1. MnTe (manganese telluride) (space group Pnma, no. 62): r2SCAN linear response magnon bandwidth by linear response 63 meV, Curie-Weiss temperature by linear response -1021 K, magnon speed by linear response 19.4 km/s; vs experiment: MnTe (phase not stated): Curie-Weiss temperature -690 K (hexagonal layered magnetic-ion lattice)
2. LaAc₃Fe₄O₁₂ (space group Pm, no. 6): r2SCAN linear response magnon bandwidth by linear response 109 meV, Curie-Weiss temperature by linear response -864 K, magnon speed by linear response 39.2 km/s
3. KFeS2 (space group I-42d): r2SCAN linear response magnon bandwidth by linear response 192 meV, Curie-Weiss temperature by linear response -1474 K, magnon speed by linear response 69.6 km/s, mean-field Néel temperature by linear response 1560 K
4. SrReO₃ (space group R-3c, no. 167): r2SCAN linear response magnon bandwidth by linear response 324 meV, Curie-Weiss temperature by linear response -1074 K, magnon speed by linear response 114.7 km/s
5. Ba3TiTc2O9 (space group P-3m1): r2SCAN linear response magnon bandwidth by linear response 166 meV, Curie-Weiss temperature by linear response -1058 K, magnon speed by linear response 63.4 km/s
6. VPS₃ (vanadium phosphorus trisulfide) (space group R-3, no. 148): r2SCAN linear response magnon bandwidth by linear response 177 meV, Curie-Weiss temperature by linear response -855 K, magnon speed by linear response 65.6 km/s
7. Rb₂NiPdF₆ (space group P4/mmm, no. 123): r2SCAN linear response magnon bandwidth by linear response 335 meV, Curie-Weiss temperature by linear response -626 K, magnon speed by linear response 68.8 km/s, mean-field Néel temperature by linear response 856 K
8. YAcNi2O5 (space group P4/mmm): r2SCAN linear response magnon bandwidth by linear response 223 meV, Curie-Weiss temperature by linear response -746 K, magnon speed by linear response 83.2 km/s
9. CsMo₂F₇ (space group P4/mmm, no. 123): r2SCAN linear response magnon bandwidth by linear response 78 meV, Curie-Weiss temperature by linear response -413 K, magnon speed by linear response 30.9 km/s
10. yttrium iron garnet (YIG), transition: Curie: r2SCAN+U linear response (remark: probably too high) magnon bandwidth by linear response 104 meV
11. NaFeO2 (space group I-42d): r2SCAN linear response magnon bandwidth by linear response 163 meV, Curie-Weiss temperature by linear response -1348 K, magnon speed by linear response 51.5 km/s, mean-field Néel temperature by linear response 1441 K
12. KFeF3 (space group Cmmm): r2SCAN linear response magnon bandwidth by linear response 36 meV
13. HgIr₂O₆ (space group C2/m, no. 12): r2SCAN linear response magnon bandwidth by linear response 352 meV, Curie-Weiss temperature by linear response 110 K, magnon speed by linear response 51.6 km/s
14. CaFe₂S₄ (space group Cccm, no. 66): r2SCAN linear response magnon bandwidth by linear response 212 meV, Curie-Weiss temperature by linear response -1915 K, magnon speed by linear response 101.0 km/s
15. Sr₂FeO₃F (space group P4/mmm, no. 123): r2SCAN linear response magnon bandwidth by linear response 144 meV, Curie-Weiss temperature by linear response -1262 K, magnon speed by linear response 52.7 km/s